| Compound | Case | Method | Remark | Result |
|---|---|---|---|---|
| gaseous IrCp(CO)(OH2) | name: aqua(carbonyl)(cyclopentadienyl)iridium | G0W0@ωB97X-D3(BJ)//ωB97X-D3(BJ) | not checked against measurements | E$_{B}$ of occupied level 1 (numbered from the HOMO, degenerate levels grouped) 6.3 eV; E$_{B}$ of occupied level 2 (numbered from the HOMO, degenerate levels grouped) 7.4 eV; E$_{B}$ of occupied level 3 (numbered from the HOMO, degenerate levels grouped) 8.3 eV; E$_{B}$ of occupied level 4 (numbered from the HOMO, degenerate levels grouped) 8.8 eV; E$_{B}$ of occupied level 5 (numbered from the HOMO, degenerate levels grouped) 9.7 eV; E$_{B}$ of occupied level 6 (numbered from the HOMO, degenerate levels grouped) 10.1 eV |
| N on Si's site near the interface of pseudomorphic Si0.75Ge0.25 on Si(001) | 0.3 Å into the Si0.75Ge0.25 from interface 1, at a site bonded to 1 Ge + 3 Si | HSE | one site in one model | net spin magnetic moment in charge state -1 0.00 μ_B; nearest-neighbor distance of the N atom, to Si, charge state -1 1.811 Å; IAO-based partial atomic charge on N at total charge -1 -0.99 e |
| amorphous Ga-Zn mixed oxide with a molar Ga-to-Zn ratio of 2:1 | mean spectrum of 8 random O atoms, quenched structure 8, no defects, broadening of 1 eV, energy axis shifted so the ZnO peak matches experiment | r2SCAN with a full core hole | not checked against measurements; a learned potential made the glass | absorption cross-section at the only O K-edge peak 1.09 Mb |
| fourth transition state in the aqueous cleavage of the Si-N bond of SiF3-NHSi(NH2)3 (a cluster model of silicon nitride) by F⁻ | 3 further explicit waters, etchant at 1 mol/L, associative path; at this point: H transfer | ωB97M-V/SMD//B3LYP-D4 | - | Wiberg bond index of the Si–N bond to the leaving group 0.46; intrinsic atomic orbital partial charge on the central silicon atom 1.94 e; net atomic charge of the leaving N from IAO population analysis -1.05 e |